Simulation summary

We ran HSE06 on substitutional magnesium on the gallium site neighboring substitutional manganese on the gallium site in wurtzite gallium nitride (charge -1, spin 2, about Cs symmetry, nucleus: Ga with 4 N at 1.93 to 1.95 Å, 3.18 Å from the atom with the most spin, mean of 2 alike) (remark: the isotropic part lacks core polarization) and found that its isotropic ⁶⁹Ga hyperfine coupling a is 14.0 MHz and its axial ⁶⁹Ga hyperfine coupling b (A∥ = a + 2b) is 0.86 MHz.